Simulation summary

When ZnGaAsTe in R3m is calculated with HSE06+D3, the computed band-gap energy is 0.90 eV.
When ScPt2In2 in P-3m1 is calculated with Meep, on r²SCAN+rVV10, the WGP extinction ratio at 193 nm is 20.0 dB and the optical transmission through the wire-grid polarizer (WGP) at 193 nm is 30 %.
We ran DFT-r2SCAN on MoMn2B4 in Immm and found that its highest magnetic moment on any atom is 2.22 μ_B, its magnetization is 0.83 T, its magnitude of the spin polarization at the Fermi level is 23 % and its magnetic energy difference ΔE = E_other − E_FM (lowest-energy other order) is 13 meV per magnetic atom.
When the (210) surface of MgSn in P4/mmm is calculated with DFT-r2SCAN, the workfunction is 3.90 eV.
When the (110) surface of InO(OH) in Pmn21 is calculated with r²SCAN+rVV10, the specific surface energy is 1.07 J m-2.
We ran DFT-r2SCAN on the (105) surface of Th3Si2S in Immm and found that its workfunction is 3.08 eV.
When brownmillerite (Ca2FeAlO5) is calculated with r²SCAN+U (remark: without LO-TO splitting), the maximum zone-center phonon frequency (no LO-TO splitting) is 805 cm^-1.
We ran DFT-HSE06 on BiRhS in P213 and found that its computed band-gap energy is 0.95 eV.